- Sr2Cu(OH)6 in No. 14: r²SCAN+U (remark: the magnetic order is undecided) largest local moment 0.68 μ_B, volume magnetization μ$_{0M}$ 0.00 T, energetic preference for ferromagnetism over the lowest-lying alternative ordering 0.0 meV per magnetic atom
- TiCr$_3$Al$_2$C$_2$ in P3m1: r2SCAN largest local moment 1.44 μ_B, volume magnetization μ$_{0M}$ 0.00 T, unsigned degree of spin polarisation at E$_F$ 0.00 %, energetic preference for ferromagnetism over the lowest-lying alternative ordering -54 meV per magnetic atom